{"compound": "the reaction AlHCl* → AlCl* + H* on Ru(0001)", "method": "harmonic transition-state theory on RPBE//rev-vdW-DF2", "log10(k_rev/s⁻¹) at 300 °C, per site at unit coverages": 12.5}
{"compound": "O vacancy with 2 neighboring O replaced by 2 N, near the a-Al2O3/a-InGaZnO4 interface", "system": "z = 0.4 Å into amorphous Al2O3, with z = 0 at interface 2", "method": "DFT (r2SCAN)", "remark": "one site in one model; shallow levels aren't counted; a nearby site is lower; a lower state of another sort isn't counted; the defect moves or rebonds away from this site; includes a wider rearrangement of the stack", "stable charge state at the a-InGaZnO4 VBM [e]": 4, "stable defect charge for the Fermi level at the bottom of the conduction band of amorphous InGaZnO4 [e]": 2}
{"compound": "hydroxylated α-Al2O3(0001), with 15.3 bridging OH per nm²", "system": "reaction O-H* + Zr(NEtMe)4 → O-Zr(NEtMe)3* + HNEtMe (first ligand exchange), 1.37 nm² cell", "method": "ωB97M-V//r2SCAN+rVV10", "remark": "not checked against measurements; includes a rearrangement after desorption; other bonds change too", "product desorption energy [eV]": -1.04}
{"compound": "pristine Ir(111)", "system": "butanethiol adsorbed, 1.02 nm² supercell", "method": "transition-state theory on r2SCAN+rVV10", "Arrhenius E_des for intact molecular desorption at 250 °C [eV]": 1.88, "log10 of the desorption prefactor of the molecularly adsorbed species in s⁻¹ at 250 °C": 18.1, "log10 k_des (k_des in s⁻¹) for desorption of the intact molecule at 150 °C": -4.3, "log10 k_des (k_des in s⁻¹) for desorption of the intact molecule at 250 °C": 0.0, "log10 k_des (k_des in s⁻¹) for desorption of the intact molecule at 350 °C": 2.9, "log10 k_des (k_des in s⁻¹) for desorption of the intact molecule at 450 °C": 5.0}
{"compound": "monoclinic (P21/c) Hf0.5Zr0.5O2 with Dy on 12.5% of the cation sites and compensating vacancies on 3.12% of the O sites", "system": "stress-free, one quasi-random Hf14Zr14Dy4O62 cell", "method": "HSE06 on r2SCAN+rVV10 geometries", "remark": "not checked against measurements; 4f levels left out", "highest occupied level relative to that of the polar Pca2_1 phase, aligned at the anions [eV]": -0.02, "E_CBM − E_CBM(polar Pca21 phase), aligned at the anions [eV]": -0.15}
{"compound": "wurtzite InN", "system": "Al incorporated on the In sublattice (Al_In), neutral charge state", "method": "r2SCAN + T-matrix", "remark": "not checked against measurements", "frequency of resonant phonon scattering [THz]": 5.0}
{"compound": "gas-phase dissociation Rh(allyl)(CO) → Rh(allyl) + CO", "method": "B2GP-PLYP-D3(BJ)//ωB97X-D3(BJ)", "remark": "not checked against measurements", "bond dissociation energy at 0 K [eV]": 2.12}
{"compound": "the reaction MoO2F* → MoO2* + F* on Mo(321)", "method": "harmonic transition-state theory on optB88-vdW//rev-vdW-DF2", "remark": "the same calculation in rev-vdW-DF2 missed its lab check on barriers", "log10 of the rate constant of the forward reaction in s⁻¹ at 200 °C": 10.4, "log10 of the rate constant of the forward reaction in s⁻¹ at 300 °C": 10.8, "log10 of the rate constant of the forward reaction in s⁻¹ at 400 °C": 11.0, "log10(k_rev/s⁻¹) at 300 °C, per site at unit coverages": 2.3}
{"compound": "ligand-exchange pathway from In(CH3)3 + SiH2Cl2 to InH(CH3)2 + SiHCl2CH3 in the gas phase", "method": "ωB97X-D3(BJ)", "reacting In-C bond length in reactant 1 [Å]": 2.15, "Mayer bond order of the reacting In-C bond in the first reactant": 1.03, "net charge on the In atom in reactant 1 by Hirshfeld partitioning [e]": 0.60, "bond distance d(Si–H) (reactant 2, reacting bond) [Å]": 1.47, "Mayer bond order of the reacting Si-H bond in the second reactant": 0.94, "silicon partial charge in reactant 2 (Hirshfeld scheme) [e]": 0.35}
{"compound": "In-Ga-Zn oxide (amorphous, 4:1:1 metal atomic ratio)", "system": "O atom (bonded to 2 In and 1 Ga at 1.86 to 2.12 Å), no defects, quench #1", "method": "DFT (r2SCAN)", "remark": "such values missed their lab check; a learned potential made the glass", "¹⁷O NMR quadrupolar coupling parameter C_Q [MHz]": 4.95, "asymmetry parameter η of the electric field gradient tensor": 0.12}
{"compound": "an SnS-type monolayer of SnS", "system": "at +4% biaxial strain, in a form with the polar displacement turned along the zigzag axis, on the polar form's lattice", "method": "DFT-PBEsol", "remark": "not checked against measurements", "relative energy (polar phase set to zero) [meV per 4-atom cell]": 10.77}
{"compound": "amorphous SiO2 with 4.1 OH per nm²", "system": "reaction O-H* + Si(nPr)(OMe)3 → O-Si(OMe)3* + C3H8 (first ligand exchange), 1.45 nm² cell", "method": "transition-state theory on HSE06-D3(BJ)//r2SCAN+rVV10", "remark": "r2SCAN+rVV10 missed its lab check on barriers; one patch of a glass that a learned potential made", "log10 k (s⁻¹) for barrier crossing from the adsorbed state, 100 °C": -17.3, "log10 k (s⁻¹) for barrier crossing from the adsorbed state, 200 °C": -10.9, "log10 k (s⁻¹) for barrier crossing from the adsorbed state, 300 °C": -6.8, "log10 k (s⁻¹) for barrier crossing from the adsorbed state, 400 °C": -3.9}
{"compound": "bare W(110)", "system": "reaction MoOCl4 → MoOCl3* + Cl* at a full inhibitor layer of butylphosphonic acid (bound by BuPO3H2 → PC4H10O3* + ½ H2; 5.4 per nm²), 1.48 nm² cell, gas at 10 Pa", "method": "transition-state theory on rev-vdW-DF2//r2SCAN+rVV10", "remark": "not checked against measurements; each molecule is taken to wait as the bound ion; from a constrained structure, not a true saddle; includes a rearrangement of the surface; the inhibitors move aside, over an unknown barrier; the top may be a constrained point on the way into the layer; with estimated vibrations", "common logarithm of the rate coefficient for the reverse process (per second) at 400 °C": 9.0}
{"compound": "Pt", "space_group": "Fm-3m", "system": "C trapped at a vacancy", "method": "r2SCAN+rVV10 on rescaled r2SCAN geometries", "remark": "not checked against measurements; run without spin, though r2SCAN would give the crystal moments", "base-10 logarithm of the number of vacancies per host atom needed to bind half of the carbon atoms at 100 °C": -3.4, "base-10 logarithm of the number of vacancies per host atom needed to bind half of the carbon atoms at 400 °C": -2.2, "base-10 logarithm of the number of vacancies per host atom needed to bind half of the carbon atoms at 800 °C": -1.7}
{"compound": "non-crystalline SiC hydrogenated to 42 at.% H (cell formula Si40C44H60)", "system": "one NO molecule, guest stationary in the most stable position of one cell, its centre 2.39 Å from the nearest atom of the empty glass, nearest guest–host pair O–H at 2.42 Å", "method": "r2SCAN+rVV10", "remark": "the glass is a bond-switching model; the search can miss sites where the gas takes an electron or reacts", "net Bader charge on the molecule [e]": -0.11, "fraction of the free-molecule spin retained on the molecule": 0.97, "molecular bond length [Å]": 1.172, "maximum host-atom displacement [Å]": 0.33, "glass strain energy [eV]": 0.05}
{"compound": "gas-phase reaction InCl2(NiPr2) → InCl2 + NiPr2", "method": "a collision-limit estimate on CCSD(T)//PBE0-D3(BJ)", "remark": "not checked against measurements", "log10 k∞ (s⁻¹), upper bound, 200 °C": -7.1, "log10 k∞ (s⁻¹), upper bound, 300 °C": -2.4, "log10 k∞ (s⁻¹), upper bound, 400 °C": 0.9}